r2SCAN+U predicts that FeCaF$_5$ (C2/c) has a shear modulus of 33.4 GPa, a Young's modulus of 87.9 GPa, a Poisson ratio of 0.31, a density of 3.13 g/cm³, a hydrostatic bulk modulus of 78.6 GPa and a universal anisotropy index of 4.5. In experiments on FeCaF5 (P21/c), the density is 3.22 g/cm³.